## Ti$_4$IrCu(110) slab in P4/mmm, #123, 8.5 Å slab
DFT-HSE06 results
calculated bandgap: 0.0 eV

## CsCl-type CsH(110) slab in Pm-3m, #221, 13.1 Å slab
DFT-PBEsol results
remark: doubtful: the cell, or its vacuum, may be too small for this result
conduction band minimum below the vacuum level: 0.7 eV

## MgZrRhIn in F-43m, neutral Mg-on-Zr antisite, 32-atom cell
DFT-r2SCAN results
average outward displacement of the defect's nearest neighbors: -0.022 Å
greatest distance moved by any host atom: 0.110 Å

## SrPdF$_5$ in C2/c, #15, point defect Au$_{\mathrm{Pd}}$, with 25% gold
DFT-HSE06 results
calculated ε(lowest unoccupied) − ε(highest occupied): 1.071 eV

## Nb$_3$Al$_2$C in P4$_1$32, #213, point defect Cr$_{\mathrm{Nb}}$, 1 in every 24 substituted
DFT-HSE06 results
remark: doubtful: the moment doesn't fit the electron count, so bands are partly filled on this k-mesh
calculated ε(lowest unoccupied) − ε(highest occupied): 0.000 eV
M$_{tot}$ per cell: 2.001 μ_B
largest single-site spin moment (m$_{max}$): 3.011 μ_B

## PdPb$_2$ in I4/mcm, #140
DFT (LDA) results
density of states N(E) averaged over approximately E$_F$ ± 0.4 eV: 0.443 states/eV per atom

## BaAu$_2$SiSe$_4$(001) slab in I222, #23, 8.2 Å slab
DFT-PBEsol results
conduction band minimum below the vacuum level: 3.7 eV

## Zr$_2$C(11-20) slab in R-3m, #166, 6.6 Å slab
DFT-PBEsol results
workfunction: 3.1 eV

## Ti5WGe2Si2 in Cmmm, (010) surface, 8.7 Å film
DFT-r2SCAN results
workfunction: 3.9 eV

## Ni$_3$Cu$_5$In$_4$(10-10) slab in P-3m1, #164, 3.7 Å slab
DFT-PBEsol results
specific surface energy: 1.3 J/m2

## V$_2$Sn$_3$Te$_{10}$ in C2/m, #12
DFT-PBEsol results
density of states N(E) averaged over approximately E$_F$ ± 0.4 eV: 0.666 states/eV per atom
near-E$_F$ spin polarization: 17.17 %
largest single-site spin moment (m$_{max}$): 0.938 μ_B

## V$_2$IrTe$_6$ in C2/m, #12
SevenNet-l3i5 (machine-learned potential) results
cell volume per atom: 26 Å3/atom

## ordered Mg$_{0.5}$Zn$_{0.25}$Cd$_{0.25}$S$_{0.25}$Se$_{0.75}$ in Cm, #8
DFT-PBEsol results
CBM effective mass: 0.14 m₀

## ZrS in P4/nmm, #129, point defect Pb$_{\mathrm{Zr}}$, 1 in every 16 substituted
PET-OMAD-S (machine-learned potential) results
substitution energy E$_{sub}$: 3.5 eV

## Pd$_2$Al(100) slab in Pnma, #62, 8.1 Å slab
DFT-PBEsol results
density of states N(E) averaged over approximately E$_F$ ± 0.2 eV: 0.443 states/eV per atom

## ScCoTiSi$_2$ in C2/m, #12, neutral point defect V$_{\mathrm{Si}}$ (3-fold site), 30-atom supercell
r2SCAN+rVV10 results
density of states N(E) averaged over approximately E$_F$ ± 0.4 eV: 0.663 states/eV per atom

## AuHf in P4/nmm, #129
DFT-PBEsol results
ΔH$_f$: -0.6 eV atom⁻¹

## Zr3Fe2Rh in P4/mmm, (110) surface, 9.0 Å film
DFT-r2SCAN results
density of states N(E) averaged over approximately E$_F$ ± 0.2 eV: 0.820 states/eV per atom
near-E$_F$ spin polarization: -39.33 %
largest single-site spin moment (m$_{max}$): 2.488 μ_B

## TiTaWRu in P4mm, #99
PET-MAD-S 1.6 (machine-learned potential) results
frequency of the lowest Γ-point optical mode (negative values denote imaginary frequencies): 124.6 cm^-1

## Zr4TiZn in Cmmm, (010) surface, 12.9 Å film
DFT-r2SCAN results
workfunction: 3.9 eV

## AuSbTe in C2/c
DFT-HSE06 results
calculated width of the largest electronic gap close to E$_F$: 0.791 eV
calculated ε(lowest unoccupied) − ε(highest occupied): 0.791 eV

## ordered Tl$_2$S$_{0.5}$Te$_{0.5}$ in P-1, #2
DFT-r2SCAN results
bulk modulus B: 17 GPa

## HfSnPt$_2$S$_8$ in P1, #1, neutral point defect S$_{\mathrm{i}}$, 24-site supercell, all Δμ = 0 relative to the elemental phases
r2SCAN+D3(BJ) results
formation energy E$_f$: 1.2 eV

## La$_3$YSb$_4$ in Cmmm, #65, neutral point defect V$_{\mathrm{Sb}}$ (next to 5 La and 1 Y), 32-atom supercell
WC results
density of states N(E) averaged over approximately E$_F$ ± 0.4 eV: 0.316 states/eV per atom

## Nb4AsP3 in Cm, neutral Nb vacancy (site 1 of 8), 32-atom cell, from the pure elements
DFT-PBEsol results
formation energy E$_f$: 4.4 eV

## MgTi$_5$Ni$_6$ in C2/m, #12, point defect Sc$_{\mathrm{Ti}}$ (site 2 of 3), 1 in every 10 substituted
DFT-PBEsol results
substitution energy E$_{sub}$: -0.1 eV

## K$_2$Hg$_2$SO$_3$Cl$_4$ in P2$_1$/m, #11, neutral point defect S$_{\mathrm{Hg}}$ (next to 2 Cl), 24-atom supercell
rev-vdW-DF2 results
remark: doubtful: the moment doesn't fit the electron count, so bands are partly filled on this k-mesh
calculated width of the largest electronic gap close to E$_F$: 1.102 eV
calculated ε(lowest unoccupied) − ε(highest occupied): 0.000 eV

## Cu2CrGaO4 in C2/m
DFT-PBEsol results
largest single-site spin moment (m$_{max}$): 2.444 μ_B

## Sr$_2$ZrSnO$_6$ in P2$_1$/c, #14
DFT-r2SCAN results
ΔH$_f$: -3.1 eV atom⁻¹

## Ba$_2$CuZn$_3$Sn$_4$ in P-4m2, #115, neutral point defect V$_{\mathrm{Zn}}$ (4-fold site), 30-atom supercell
DFT-PBEsol results
density of states N(E) averaged over approximately E$_F$ ± 0.4 eV: 0.365 states/eV per atom

## MgCr$_5$Te$_6$Se$_2$ in R3m, #160
DFT-r2SCAN results
remark: doubtful: the average over energy may be far from the value at the Fermi level itself, and can even change the other way
density of states N(E) averaged over approximately E$_F$ ± 0.4 eV: 0.260 states/eV per atom

## HgMg$_2$S$_2$Se in P3m1, #156
MACE-MPA-0 (machine-learned potential) results
cell volume per atom: 26 Å3/atom